DFT results

BaTlPb2 (No. 123) was studied in DFT-r2SCAN, where its mean atomic volume equals 33.3 A^3/atom.
Fe2BP3O12 (No. 176) was studied in r²SCAN+U, where its B0 equals 74 GPa.
Er2Mg3 (No. 139) (NM calculation) was studied in DFT-PBE, where its formation energy from the elements equals -0.05 eV per atom.
CoMnFeF6 (No. 8) was studied in r²SCAN+U, where its mean atomic volume equals 12.5 A^3/atom.
Within DFT-PBE, B2 HfOs is found to have a rigidity modulus of 118.2 GPa and a Young's modulus (Y) of 301 GPa.
Within LAK, Be2Si (No. 225) is found to have a D_calc of 2.08 g/cm^3 and a DOS(EF) of 0.115 per eV per atom.
TlCa2TaO6 (No. 14) was studied in r²SCAN+rVV10, where its formation energy from the elements equals -2.74 eV per atom.
Within r²SCAN+rVV10, KAt (No. 221) is found to have a formation energy from the elements of -1.46 eV per atom.
Within r²SCAN with spin-orbit coupling, Pd2IBr3 (Cc) is found to have a r2SCAN Rashba coefficient αR at the CBM of 0.16 eV Å, a fraction of the CBM spin texture along a single axis (r2SCAN) of 63 %, an overall single-axis fraction of the CBM spin texture (r2SCAN) of 63 % and a valence-band-edge valley splitting calculated with r²SCAN of 0.000 meV.
Ba3Mn2Fe2O8 (No. 1) was studied in DFT-r2SCAN, where its largest local moment equals 3.63 μ_B, its μ_0M_s equals 0.00 T and its energy gain of the FM state over the most stable alternative spin configuration equals -293.1 meV per magnetic atom.
Within DFT-PBE, Ta3Mo2Ga3C (No. 193) is found to have a magnetization M of 0.00 μB per atom.
Within DFT-r2SCAN, NaPt2Te (No. 166) is found to have a magnetization M of 0.00 μB per atom.
Within DFT-r2SCAN, CoFeSe4 (No. 10) is found to have a mean atomic volume of 16.9 A^3/atom.
Na3Ir4Si4 (No. 217) was studied in DFT-PBE, where its formation energy from the elements equals -0.49 eV per atom.
Ba2Be3O5 (No. 165) was studied in DFT-r2SCAN, where its formation energy from the elements equals -2.91 eV per atom.
LiBiHf2S6 (No. 12) was studied in r²SCAN+rVV10, where its formation energy from the elements equals -1.42 eV per atom.